When Cu migration along the Σ5 (310)[001] symmetric tilt grain boundary in fcc Au is calculated with RPBE (remark: the same calculation in r2SCAN missed its lab check), the E_m of the Cu–vacancy complex on Au sites, ∥ [001] is 0.36 eV, the Cu interstitial/interstitialcy migration energy, [001] direction is 0.29 eV and the Cu interstitial/interstitialcy migration energy, [13̄0] direction is 0.53 eV.